[r2SCAN+rVV10] ordered GaSe0.75S0.25 (P6_3mc): net magnetization = 0.00 μB per atom